Calculated properties

Ti2AlC (P63/mmc, No. 194), F interstitial (F_{i}), most stable position, F coordination: 3 Al + 2 Ti, F source: F2(g) by PBEsol on rescaled r2SCAN geometries (remark: not checked against measurements) => solution energy E_sol excluding zero-point energy -2.99 eV, ΔE_sol (with r2SCAN ZPE correction) -2.99 eV